[r²SCAN] orthorhombic NbPd3Te(001) slab (Amm2): non-dissociative H2S adsorption energy with the r2SCAN functional = -0.11 eV
[r²SCAN] tetragonal YNi3P3(001) slab (I4/mmm): non-dissociative H2S adsorption energy with the r2SCAN functional = -0.13 eV